* NiHg2CdPb2 in R-3m, (11-20) surface, 4.6 Å film: GGA-PBEsol work function φ 4.11 eV
* Pt2NiCuAl5(11-20) slab in P3m1, film 8.1 angstroms in thickness: LDA work function φ 4.77 eV
* NiAl3(010) slab in C2/m, film 4.2 angstroms in thickness: rev-vdW-DF2 work function φ 4.69 eV
* NiB, (001) film, about 9 Å thick, with P for the outermost B: GGA-PBE work function φ 4.70 eV
* Ca2MgPtPd(100) slab in Imm2, film 6.5 angstroms in thickness: GGA-PBE work function φ 3.52 eV
* WMo3Se2Te6, neutral vacant Mo site (next to 2 Mo, 1 Se and 5 Te) in a sheet, supercell size: 24 atoms: rVV10 (remark: doubtful) work function φ 5.10 eV
* TiCoNi2Si2(010) slab in Pmc21, film 13.7 angstroms in thickness: LDA work function φ 4.31 eV
* TaSn3Se8 in C2/m, sheet, 2 layers: rev-vdW-DF2 work function φ 5.76 eV
* MnP-type PtGe in Pnma, (100) surface, 11.5 Å film: r²SCAN work function φ 4.93 eV
* RuNiAl3(110) slab in I4mm, film 8.7 angstroms in thickness: GGA-PBE work function φ 4.58 eV
* HfTa3(010) slab in Cmmm, film 4.7 angstroms in thickness: GGA-PBEsol work function φ 4.58 eV
* TaS2, isolated sheet: r²SCAN work function φ 5.19 eV